Calculated properties

When Sr4Te3 [Pm-3m, cubic] is calculated with r2SCAN, the magnetic moment is 0.00 μB/atom.
When Ga3Ba3N5 [C2/c, monoclinic] is calculated with r2SCAN, the magnetic moment is 0.00 μB/atom.